Computed values

Crystal, Symmetry, Method, Remark, Formation energy [eV per atom], experiment
β-cristobalite AlPO₄, "F4̄3m, #216", RPA@r2SCAN, -, -2.8, "AlPO4 (phase not stated): formation enthalpy = -1733.8 kJ/mol (single crystal, 298 K)"
tetragonal CaZnGa₃, "I4̄m2, #119", HSE, doubtful: it includes the strain energy of another functional's geometry, -0.4, -
orthorhombic TiGeO₄, "Pmc2₁, #26", WC, doubtful: it includes the strain energy of another functional's geometry, -2.3, -
Sc2CoRu2Ir, C2/m, optB86b-vdW, doubtful: it includes the strain energy of another functional's geometry, -0.5, -
TlO3Cl, R3m, RPA@r2SCAN, -, -0.3, "TlO3Cl (phase not stated): formation enthalpy = -134 kJ/mol, or -0.278 eV/atom (298 K)"
ScAsO4, P21/c, DFT-LDA, -, -2.5, -
rhombohedral Lu₂Sc₃In₂N₇, "R3m, #160", r²SCAN, -, -1.5, -
tetragonal MoSiSb, "P4/nmm, #129", mBEEF, -, -0.1, -
orthorhombic NdGeBi, "Cmcm, #63", GGA-PBEsol, -, -0.7, -
tetragonal TiZrInGa, "P4mm, #99", r²SCAN, -, -0.4, -
Y2HfP3, I4/mmm, HSE, -, -1.7, -
Ba2LaRuO6, P-1, SevenNet-l3i5+D3(BJ) (machine-learned potential), not the ground state, -2.5, -
trigonal AlVW, "P3m1, #156", HSE, doubtful: it includes the strain energy of another functional's geometry, -0.2, -
trigonal Sr₃Ga₃Ge₂SbO₁₄, "P321, #150", HSE, -, -2.2, -
monoclinic Sr₅CaAg₄In₂, "C2/m, #12", r²SCAN, -, -0.3, -
rhombohedral CdZn₄S₄Te, "R3m, #160", r²SCAN, -, -0.8, -